Calculated properties

MnS6F2 (space group C2/m), sheet, 2 layers by rVV10 (remark: not the ground state) → largest single-site spin moment (m_max) 4.276 μ_B
MnCr2O8 (space group P-3), ultrathin sheet, 1L by mTASK → largest single-site spin moment (m_max) 3.063 μ_B
defect antifluorite Li6CoO4, Mn-on-Li substitution (site 2 of 2), 4.17% Mn substitution by hybrid DFT (HSE06) (remark: doubtful) → largest single-site spin moment (m_max) 3.643 μ_B
IrIn2O6 (space group P4_2/mnm), (001) face, 14.7 Å thick film by hybrid DFT (HSE06) → largest single-site spin moment (m_max) 1.368 μ_B
Co3TlInO8 (space group Cm) by hybrid DFT (HSE06) → largest single-site spin moment (m_max) 0.394 μ_B, mixing energy relative to Co3In2O8 and Co3Tl2O8 in the C2/m structure -2.162 meV atom⁻¹
Mg3Cd3Se5Te (space group P3m1), As-on-Se substitution (site 5 of 5), on 1 of 20 sublattice sites by MS0 → largest single-site spin moment (m_max) 0.223 μ_B
Ba3Fe2O5Br2 (space group I2_13) by DFT-PBEsol (remark: not the ground state) → largest single-site spin moment (m_max) 3.620 μ_B
Mg5VO6 (space group C2/m), (010) face, 4.5 Å thick film by DFT (r2SCAN) → largest single-site spin moment (m_max) 1.582 μ_B
α-GeTe, Fe-on-Ge substitution, 12.5% Fe substitution by r2SCAN+rVV10 → largest single-site spin moment (m_max) 3.380 μ_B
BaSrCrO4 (space group P2_1/m), (110) face, 8.0 Å thick film by DFT-PBEsol → largest single-site spin moment (m_max) 1.500 μ_B
antiperovskite Mn4N by HSE12 → largest single-site spin moment (m_max) 4.209 μ_B [measured: ordered moment = 3.8 μB (for Mn, 1a site)]
RbFeGaF6 (space group P312) by DFT (r2SCAN) → largest single-site spin moment (m_max) 3.605 μ_B